Q: What does r²SCAN ΔSCF give for an O atom (neighbours Ga at 1.83 Å (which has 4 O), In at 2.10 Å (5 O), In at 2.30 Å (5 O)) in amorphous InGaZnO4 cooled from the melt at 270 K/ps (defect-free, quenched sample 3) (remark: not checked against measurements; a learned potential made the glass)?
A: The O 1s BE shift vs. mean O BE of the defect-free film is -0.18 eV.